Formula	System	Functional	Remark	Defect formation energy for electrons exchanged with the electrode Fermi level, with respect to F2 and N2 molecules [eV]
F on the N sublattice in amorphous HfO2/amorphous SiO2 between TiN(001) electrodes with 1.7 excess O per square nanometre	in the electrode's outer plane at interface 1 (with the amorphous HfO2), at a site bonded to 5 Ti, 8.6×10¹³ per cm²	LAK	one site in one model; not checked against measurements	-1.84